Computed values

| formula | symmetry | method | result |
|---|---|---|---|
| BeNaB3O6 | Pna21 | r2SCAN | (e31,f²/ε)_max 9.3 GPa |
| CaTe | P63/mmc | a symmetry test for piezoelectricity | (e31,f²/ε)_max 0.0 GPa; piezoelectric d coefficient for hydrostatic loading 0.0 pC/N; largest shear piezoelectric strain constant 0.0 pC/N; k²_max (thickness-shear mode) 0.0 % |
| FeGdO3 perovskite | - | a symmetry test for piezoelectricity | (e31,f²/ε)_max 0.0 GPa; piezoelectric d coefficient for hydrostatic loading 0.0 pC/N; largest shear piezoelectric strain constant 0.0 pC/N; k²_max (thickness-shear mode) 0.0 % |
| rock-salt LiF | - | a symmetry test for piezoelectricity | (e31,f²/ε)_max 0.0 GPa; piezoelectric d coefficient for hydrostatic loading 0.0 pC/N; largest shear piezoelectric strain constant 0.0 pC/N; k²_max (thickness-shear mode) 0.0 % |
| KNa2PO4 | P21/c | a symmetry test for piezoelectricity | (e31,f²/ε)_max 0.0 GPa; piezoelectric d coefficient for hydrostatic loading 0.0 pC/N; largest shear piezoelectric strain constant 0.0 pC/N; k²_max (thickness-shear mode) 0.0 % |
| WMgYLiN4 | P21/c | a symmetry test for piezoelectricity | (e31,f²/ε)_max 0.0 GPa; piezoelectric d coefficient for hydrostatic loading 0.0 pC/N; largest shear piezoelectric strain constant 0.0 pC/N; k²_max (thickness-shear mode) 0.0 % |
| Ta2Ba2O7 | Cmcm | a symmetry test for piezoelectricity | (e31,f²/ε)_max 0.0 GPa; piezoelectric d coefficient for hydrostatic loading 0.0 pC/N; largest shear piezoelectric strain constant 0.0 pC/N; k²_max (thickness-shear mode) 0.0 % |